second transition state in the aqueous oxidation of the Si-Si bond of SiH-Si across the dimer of a nine-atom cage cut from Si(100) and capped with H (a cluster model of silicon) by H2O2, 3 further explicit waters, etchant at 1 mol/L, multistep oxidation; at this point: Si-O forms, Si-Si breaks and O-O breaks | ωB97M-V/SMD//B3LYP-D4 | Si-Si WBO (bond to leaving group): 0.80 | IAO atomic charge at the Si centre: 0.02 e | leaving-silicon IAO charge: 0.36 e | Si-O WBO (bond being formed): 0.12
first transition state in the aqueous cleavage of the Si-Si bond of SiH-Si at a corner of a ten-atom cage cut from silicon and capped with H, as on a (111) face (a cluster model of silicon) by water, 3 further explicit waters, in pure water, associative path; at this point: Si-O forms and 2 H transfers | ωB97M-V/SMD//B3LYP-D4 | Si-Si WBO (bond to leaving group): 0.96 | IAO atomic charge at the Si centre: 0.41 e | leaving-silicon IAO charge: 0.19 e | Si-O WBO (bond being formed): 0.38
intermediate in the aqueous cleavage of the Si-Si bond of Si(SiH3)2F-SiH3 (a cluster model of silicon) by HF, 3 further explicit waters, etchant at 1 mol/L, associative path; at this point: adduct | ωB97M-V/SMD//B3LYP-D4 | Si-Si WBO (bond to leaving group): 0.97 | IAO atomic charge at the Si centre: 0.57 e | leaving-silicon IAO charge: 0.39 e
second intermediate in the aqueous oxidation of the Si-Si bond of Si(OH)3-SiH3 (a cluster model of silicon) by H2O2 with HCl, 3 further explicit waters, etchant at 1 mol/L, its parts already together, multistep oxidation; at this point: adduct | ωB97M-V/SMD//B3LYP-D4 | Si-Si WBO (bond to leaving group): 0.88 | IAO atomic charge at the Si centre: 1.49 e | leaving-silicon IAO charge: 0.32 e
second transition state in the aqueous cleavage of the Si-Si bond of Si(OH)3-SiH3 (a cluster model of silicon) by water (helped by F⁻), 3 further explicit waters, etchant at 1 mol/L, associative path; at this point: Si-Si breaks and H transfer | ωB97M-V/SMD//B3LYP-D4 | Si-Si WBO (bond to leaving group): 0.36 | IAO atomic charge at the Si centre: 1.80 e | leaving-silicon IAO charge: -0.19 e
intermediate in the aqueous oxidation of the Si-Si bond of SiH(SiH3)2-SiH3 (a cluster model of silicon) by H2O2, 3 further explicit waters, etchant at 1 mol/L, multistep oxidation; at this point: with the bond whole | ωB97M-V/SMD//B3LYP-D4 | Si-Si WBO (bond to leaving group): 0.93 | IAO atomic charge at the Si centre: -0.03 e | leaving-silicon IAO charge: 0.52 e
transition state in the aqueous oxidation of the Si-Si bond of SiH2-Si on an edge of a ten-atom cage cut from silicon and capped with H, as on a (100) face (a cluster model of silicon) by peracetic acid, 3 further explicit waters, etchant at 1 mol/L, one-step oxidation; at this point: 2 Si-O bonds form, Si-Si breaks, O-O breaks and H transfer | ωB97M-V/SMD//B3LYP-D4 | Si-Si WBO (bond to leaving group): 0.73 | IAO atomic charge at the Si centre: 0.57 e | leaving-silicon IAO charge: 0.01 e | Si-O WBO (bond being formed): 0.44
the first intermediate in the aqueous oxidation of the Si-Si bond of Si(OH)-Si at a corner of a ten-atom cage cut from silicon and capped with H, as on a (111) face (a cluster model of silicon) by H2O2, 3 further explicit waters, etchant at 1 mol/L, multistep oxidation; at this point: adduct | ωB97M-V/SMD//B3LYP-D4 | Si-Si WBO (bond to leaving group): 0.91 | IAO atomic charge at the Si centre: 0.72 e | leaving-silicon IAO charge: 0.17 e
second transition state in the aqueous cleavage of the Si-Si bond of SiH(OH)2-SiH3 (a cluster model of silicon) by OH⁻, 3 further explicit waters, etchant at 1 mol/L, associative path; at this point: Si-Si breaks | ωB97M-V/SMD//B3LYP-D4 | Si-Si WBO (bond to leaving group): 0.58 | IAO atomic charge at the Si centre: 1.43 e | leaving-silicon IAO charge: -0.04 e
first transition state in the aqueous cleavage of the Si-Si bond of SiH2(OH)-SiH3 (a cluster model of silicon) by OH⁻, 3 further explicit waters, etchant at 1 mol/L, associative path; at this point: Si-O forms | ωB97M-V/SMD//B3LYP-D4 | Si-Si WBO (bond to leaving group): 0.96 | IAO atomic charge at the Si centre: 0.88 e | leaving-silicon IAO charge: 0.34 e | Si-O WBO (bond being formed): 0.10
the second transition state in the aqueous oxidation of the Si-Si bond of Si(SiH3)2F-SiH3 (a cluster model of silicon) by peracetic acid, 3 further explicit waters, etchant at 1 mol/L, multistep oxidation; at this point: Si-O forms, Si-Si breaks, O-O breaks and 2 H transfers | ωB97M-V/SMD//B3LYP-D4 | Si-Si WBO (bond to leaving group): 0.72 | IAO atomic charge at the Si centre: 0.71 e | leaving-silicon IAO charge: 0.40 e
second transition state in the aqueous cleavage of the Si-Si bond of SiH2(SiH3)-SiH3 (a cluster model of silicon) by water (helped by NH3), 3 further explicit waters, etchant at 1 mol/L, associative path; at this point: Si-Si breaks | ωB97M-V/SMD//B3LYP-D4 | Si-Si WBO (bond to leaving group): 0.47 | IAO atomic charge at the Si centre: 0.68 e | leaving-silicon IAO charge: -0.09 e